| Compound | Theory | Result |
|---|---|---|
| MoSe₂ (0001) deposited on InS (010) | r2SCAN+rVV10 with HSE06 band edges | valence band step from InS to MoSe₂ 1.21 eV; conduction band step from InS to MoSe₂ 0.723 eV |
| P4/nmm Ba2OTe(001) on Pm-3m Ca3BiN(110), fit 2 | r2SCAN+rVV10 with HSE06 band edges | valence band step from Ca₃BiN to Ba₂OTe -2.69 eV; conduction band step from Ca₃BiN to Ba₂OTe -0.986 eV |